DFT results

crystal; symmetry; case; functional; result
cubic VRu₂Zn; Fm-3m; -; MACE-MPA-0 (machine-learned potential); "shear modulus (VRH average) 91.36 GPa; Young's modulus (Voigt–Reuss–Hill average) 242.1 GPa; C11 338.6 GPa; C12 177.0 GPa; C44 99.18 GPa; ν (Hill average) 0.325"
triclinic Pt₆Cu₈SnPb; P-1; -1.5% biaxial strain in the (001) plane; BEEF-vdW; calculated band gap 0.00 eV